DFT results

At the rev-vdW-DF2 level, a sheet of MgPbO2 (P4mm) (2 layers) (remark: doubtful) shows a VBM depth below vacuum of 4.4 eV. At the LDA level, ordered Sn0.5Ge0.5S(010) surface (Cm) (5.8 Å thick film) shows a VBM depth below vacuum of 4.5 eV. In experiments on SiO2 (amorphous), the ionisation energy is 9.4 eV. According to PBEsol, the (001) surface plane of low cristobalite (silica) (7.0 Å thick film) has a VBM depth below vacuum of 8.1 eV. At the PBE+D3(BJ) level, a sheet of BiSbTe3 (Cm) (2 layers) shows a VBM depth below vacuum of 4.8 eV. Experiment gives SnO2 (P42/mnm) an ionisation energy of 7.9 eV. At the HSE06@PBE level, the (001) surface of rutile SnO2 (P42/mnm) (6.4 Å film) shows a VBM depth below vacuum of 8.3 eV. At the PBEsol level, the (001) surface of MgTa2O6 (P42/mnm) (4.6 Å film) shows a VBM depth below vacuum of 7.3 eV. At the PBEsol level, CdSSeZn(11-20) surface (P3m1) (8.1 Å thick film) shows a VBM depth below vacuum of 6.0 eV. According to HSE06@PBE, a two-dimensional (2D) nanosheet of Ge2S3Se3Sn (P31m) (3-layer-thick film) (remark: doubtful: the smearing may have much effect on the result) has a VBM depth below vacuum of 5.9 eV. According to PBEsol, the (010) surface of InGa2AlP4 (Cm) (9.8 Å film) has a VBM depth below vacuum of 5.4 eV. At the rev-vdW-DF2 level, the (0001) surface of β-Si3N4 (P63/m) (7.3 Å film) shows a VBM depth below vacuum of 6.0 eV. According to r²SCAN, rutile vanadium dioxide(001) surface (P4_2/mnm) (4.2 Å thick film) has a VBM depth below vacuum of 5.1 eV. At the HSE03 level, As3GaIn2(100) surface (I-4m2) (6.3 Å thick film) shows a VBM depth below vacuum of 5.1 eV.